Calculated properties

Compound & Symmetry & Case & Theory & Remark & Result \\
\hline
gas-phase reaction Al(OiPr)3 + NH3 → Al(NH2)(OiPr)2 + iPrOH & - & - & PBE0-D3(BJ) & not checked against measurements & reaction enthalpy at 298 K 45.6 kJ mol⁻¹; reaction entropy change at 298 K, 1 bar 60 J/(mol K) \\
an adlayer of CH3O on Mo(111) & - & 1.2 nm² cell & RPBE//rev-vdW-DF2 & the surface itself rearranges; a forced packing, past saturation & average formation energy per adsorbate at a coverage of 14.1 nm⁻², relative to gas-phase CH4, H2O and H2 1.92 eV \\
gas-phase reaction SiMe3(NHtBu) → SiMe3(NH2) + Me2C=CH2 & - & - & r2SCAN-D4//PBE0-D3(BJ) & not checked against measurements & reaction enthalpy at 298 K 58.0 kJ mol⁻¹ \\
the reaction SiH2Cl* → SiH2* + Cl* on Ru(0001) & - & - & optB88-vdW//rev-vdW-DF2 & the same calculation in rev-vdW-DF2 missed its lab check & forward activation barrier from the adsorbed reactant 0.25 eV \\
one Mo atom on free-standing monolayer 1H-MoSe2 with a vacancy of one Mo and all its six Se neighbours & - & where it lands & r2SCAN+rVV10 & - & net Bader charge of Mo 0.70 e; atomic moment of molybdenum by Hirshfeld analysis 0.00 Bohr magnetons; total magnetic moment 0 Bohr magnetons; minimum Mo–Se distance 2.56 Å; shortest Mo-Mo distance 2.94 Å \\
an adlayer of Cp on Al/Sc-terminated Al3Sc(111) & - & 2.03 nm² cell & rev-vdW-DF2 & not checked against measurements; the surface itself rearranges; at best metastable in rev-vdW-DF2; a forced packing, past saturation & E_f per adsorbate at 3.9 nm⁻² (average, referenced to CH4(g) and H2(g)) 5.13 eV \\
O vacancy near the interface of orthorhombic Hf0.5Zr0.5O2(100) on amorphous Al2O3 & - & 0.0 Å into the amorphous Al2O3 from interface 1, at a site bonded to 2 Al + 1 Hf + 1 Zr & HSE06 & one site in one model & net spin moment, q = +1 1 Bohr magnetons; R_min(Al-Al) across the vacancy (charge +1) 3.03 Å; max. Hirshfeld spin per atom (Hf, q = +1) 0.36 Bohr magnetons \\
periodic stack of TiO2 and ZrO2 (100) layers sharing one rutile lattice & - & 1 and 1 cation planes in turn, stress-free, space group Cmc21 & r2SCAN+rVV10 & not checked against measurements & effective number of neighbours coordinating titanium 4.9; greatest distance of any Ti atom from its ideal site 0.24 Å; greatest distance of any O atom from its ideal site 0.08 Å \\
Ni2Si & Pnma & randomly placed interstitial O atoms, 6.2 per 100 lattice sites & PBEsol & - & crystal density 7.33 g/cc; (V − V_perfect)/V_perfect at equal number of lattice sites (uncertainty ≥ 0.5 pp) 5.4 % \\
dissociation of adsorbed TaBr5 into TaBr4* and Br* on Si-terminated TaSi2(10-12) & - & - & optB88-vdW//rev-vdW-DF2 & this method puts whole depositions too far uphill & reaction energy at infinite separation of the adsorbed species -0.78 eV \\
clean (100) surface of silicon with p(2×2) ordering of buckled dimers & - & C atom (bonded to 2 F, and to 2 Si of the surface) of intact adsorbed CF2, coverage 0.85 per nm² & r2SCAN ΔSCF on r2SCAN+rVV10 geometries & - & BE(C 1s) relative to E_vac of the surface prior to adsorption (single-line experimental calibration) 292.41 eV \\
clean SrO-terminated (001) surface of tetragonal SrTiO3 & - & etch step CH2F2(g) → CH2F (on 1 O and 1 Sr) + F (on 2 Sr) (CH2F2 breaking its C-F bond), 1.21 nm² cell & transition-state theory on r2SCAN+rVV10 & not checked against measurements & log10 of the reaction rate per free site (s⁻¹) from the gas at 1 Torr and 25 °C -20.7; log10 of the reaction rate per free site (s⁻¹) from the gas at 1 Torr and 250 °C -11.0; log10 of the reaction rate per free site (s⁻¹) from the gas at 1 Torr and 600 °C -5.6; log10 of the surface reaction rate constant in s⁻¹ at 25 °C, from the adsorbed state -18.5; log10 of the surface reaction rate constant in s⁻¹ at 250 °C, from the adsorbed state -5.3; log10 of the surface reaction rate constant in s⁻¹ at 600 °C, from the adsorbed state 1.8 \\
InGaZnO4 in a low-density amorphous state at 5.24 g/cm³ & - & O atom (bonded to 3 In and 1 Ga at 1.91 to 2.23 Å), defect-free, quenched sample 8 & HSE06 on r2SCAN geometries & such values missed their lab check; a learned potential made the glass & oxygen-17 quadrupolar coupling C_Q -1.95 MHz \\
HexSH adsorbed on TiN(111), with a full layer of O in the places of the next N, and H on one O in three & - & coverage 0.62 per nm², intact & vdW-DF2 & not checked against measurements; an idealized termination & electronic adsorption energy ΔE_ads, exothermic negative -0.89 eV \\
gas-phase reaction MgI(NH2)⁻ → Mg(NH2) + I⁻ & - & - & ωB97M-V//ωB97X-D3(BJ) & not checked against measurements & energy change on dissociation at 0 K 1.26 eV \\
pseudomorphic Ni on Re(0001) & - & 2 monolayers & r2SCAN+rVV10 & - & work function, φ 4.30 eV; shortest interfacial bond length to substrate Re 2.56 Å; net Bader charge per atom of the first layer -0.06 e; absolute value of the Hirshfeld-projected spin moment per atom, top layer 0.96 Bohr magnetons; top-layer d-band centroid relative to the Fermi energy -1.76 eV \\
Bi-substituted InAs (F-43m, 1.56% Bi occupancy on the As site, 2.8×10²⁰ cm⁻³) & - & periodic array of neutral dopants, at the undoped r2SCAN+rVV10 lattice, no spin-orbit coupling & TASK on r2SCAN geometries & the same calculation in HSE06 missed its lab check & calculated doping-induced band gap change between the host-like band edges -0.035 eV \\
added oxygen atom in amorphous Al60Ti40 & - & in one cell, at the most stable site, with nearby atoms Ti 1.95, Ti 1.95, Ti 1.98, Ti 2.16, Ti 2.19 Å away, without zero-point energy & r2SCAN & not checked against measurements; a learned potential made the glass & absorption energy per atom at the most stable site relative to triplet-state O2 gas -4.95 eV \\
Si–Si bond cleavage by water in the Si cluster model SiH2F-SiH3 in the aqueous phase & - & 3 further explicit waters, in pure water, associative path & ωB97M-V/SMD//B3LYP-D4 & this method missed its lab check & Gibbs free energy of association of the separated reactants into the reactant complex at 25 °C 15.8 kJ mol⁻¹; free energy of intermediate 1 (adduct) at 25 °C with respect to the separated reactants 68.3 kJ mol⁻¹; free energy of intermediate 2, with the bond cleaved and a new group on the centre, relative to the isolated reactants at 25 °C 79.8 kJ mol⁻¹; Gibbs free energy of TS3 (3 H transfers) relative to the separated reactants at 25 °C 80.7 kJ mol⁻¹; ΔG_PC relative to isolated reactants (T = 25 °C) -94.5 kJ mol⁻¹ \\
Ca–Cs pair (neutral atoms, isolated) & - & lowest electronic state found, spin-unrestricted & scalar-relativistic r2SCAN & spin-contaminated, so the true ground state's may differ & number of unpaired electrons (n_α − n_β) at r = 0.3 Å 1 \\
amorphous In-Ga-Zn-O (In:Ga:Zn = 1:2:1) & - & O atom (bonded to 3 Zn at 1.89 to 1.94 Å), defect-free, quenched sample 3 & r2SCAN with semicore states & such values missed their lab check; a learned potential made the glass & oxygen-17 quadrupolar coupling C_Q 3.32 MHz \\
gaseous CoMe(CO)3 & - & name: tricarbonyl(methyl)cobalt & ωB97M-V//ωB97X-D3(BJ) & a ground state's spin is unsure & cation relaxation energy (E_relaxed − E_neutral geometry) -0.43 eV; anion relaxation energy (E_relaxed − E_neutral geometry) -0.60 eV \\
hydroxylated monoclinic HfO2(-111), with 2.3 terminal OH and 2.3 bridging OH per nm² & - & surface O atom (bonded to Mo of the adsorbate; accepting an H bond from O; 0.8 Å above the adsorbate-free surface's top heavy atom) beside the adsorbed product of the step O-H* + MoCl5 → O-MoCl4* + HCl, coverage 0.76 per nm² & r2SCAN+rVV10 & the product may have lower forms & oxygen–molybdenum bond distance to the adsorbate 1.68 Å; H···A hydrogen-bond length (accepted from O) 1.71 Å \\
gaseous HfCp2(OMe)2 & - & name: bis(cyclopentadienyl)dimethoxohafnium & ωB97M-V//ωB97X-D3(BJ) & not checked against measurements & vertical ionization potential 8.20 eV; AIE 7.63 eV \\